DFT results

* LiCrVTe3 (R-3): r²SCAN+rVV10 site magnetic moment (max.) 3.36 Bohr magnetons, spontaneous magnetization 0.52 T, magnetic energy difference ΔE = E$_{other}$ − E$_{FM}$ (lowest-energy other order) 19 meV per magnetic atom